First-principles data

Within transition-state theory on RPBE with r²SCAN+rVV10's prefactor, a single Ru adatom on Cu(100) with Ga in a quarter of its top layer (remark: not checked against measurements; the added element's arrangement is assumed; the prefactor is assumed, and may be tenfold off) is found to have a single-path rate of place exchange between adatom and surface atom at 25 °C of 350000 s⁻¹, a single-path rate of place exchange between adatom and surface atom at 100 °C of 9e+06 s⁻¹, a single-path rate of place exchange between adatom and surface atom at 250 °C of 3.6e+08 s⁻¹ and a single-path rate of place exchange between adatom and surface atom at 400 °C of 2.8e+09 s⁻¹.